Calculated properties

Calculations on the recoil ejection of SiF3 from the surface of F-modified Si(100) (13.5 F atoms/nm² added to the clean p(2×2) buckled-dimer surface) (kick along the outward normal to the group SiF3 as a whole, which has 1 Si-Si bond to the surface and whose Si lies 1.24 Å below the highest atom, 1.18 nm² cell at 0 K, one trajectory after a recoil of 4.865 eV) with r2SCAN molecular dynamics yield a SiF3 restoring force (t = 16.03 fs) of 2.19 eV/Å, a SiF3 restoring force (t = 35.89 fs) of 2.27 eV/Å, a SiF3 restoring force (t = 55.22 fs) of 2.11 eV/Å, a SiF3 restoring force (t = 84.64 fs) of 1.72 eV/Å, a SiF3 restoring force (t = 130.41 fs) of 0.52 eV/Å and a SiF3 restoring force (t = 195.79 fs) of -0.02 eV/Å.